amorphous Se0.49In0.19Sb0.19Ge0.13 by r2SCAN+rVV10 (remark: a learned potential made the glass) → harmonic phonon specific heat at 500 K 0.264 J g⁻¹ K⁻¹, harmonic phonon specific heat at 600 K 0.265 J g⁻¹ K⁻¹
amorphous Co60P25Zr15 by r2SCAN (remark: a learned potential made the glass; this method failed its lab check) → κph at 300 K 0.67 W/mK